vdW-DF3-opt2 gives orthorhombic ordered In0.25Ga0.5Al0.25Sb [Pmm2, orthorhombic] a computed Eg of 0.00 eV.
GGA-PBEsol predicts that hexagonal ordered SrZnGe0.5Sn0.5 [P-6m2, hexagonal] (remark: doubtful) has a ρph(300 K) in the ab plane of 82.24 μΩ-cm, a phonon-limited resistivity along the c axis at room temperature of 343.0 μΩ-cm, a λ of 0.319 and an electron mean free path at room temperature of 8.996 nm.
r2SCAN+D3(BJ) gives MoSTe [P-6m2] an enthalpy of formation of -0.60 eV atom⁻¹.
GGA-PBEsol gives orthorhombic MoNiGa [Imma, orthorhombic] a volume per atom of 12.8 Å³ per atom.
M06-SX predicts that trigonal Be3Mg5S6Se2 [P3m1, trigonal] has a CBM effective mass of 0.44 mₑ.
DFT-LDA gives P3Cl [Cmc21] a lowest ω_opt(Γ) (< 0 if imaginary) of -116.5 cm⁻¹.
PET-OMat-S (machine-learned potential) predicts that trigonal PbZnSSe [P3m1, trigonal] has a modulus of rigidity (Hill average) of 20.07 GPa, an isotropic Young's modulus in the Voigt–Reuss–Hill (VRH) scheme of 52.34 GPa, a single-crystal elastic constant C11 of 75.82 GPa, a single-crystal elastic constant C12 of 28.46 GPa, a single-crystal elastic constant C13 of 31.21 GPa and a single-crystal elastic constant C33 of 67.78 GPa.
GGA-PBEsol predicts that MgZn3STeSe2 [Pmm2] has a CBM effective mass of 0.12 mₑ.
HSE gives monoclinic Ga3AlN3As [Cm, monoclinic] (remark: doubtful: it includes the strain energy of another functional's geometry) an enthalpy of formation of -0.45 eV atom⁻¹.
HSE gives tetragonal Li2TlPO4 [I-42m, tetragonal] a lowest ω_opt(Γ) (< 0 if imaginary) of 45.60 cm⁻¹.
HSE gives monoclinic Cd2SrWO6 [C2/m, monoclinic] a CBM effective mass of 0.63 mₑ.
r2SCAN+D3(BJ)-ATM predicts that TaPt2Se5Te [Cm] has a density of states N(E) averaged over approximately EF ± 0.4 eV of 0.270 states/eV per atom.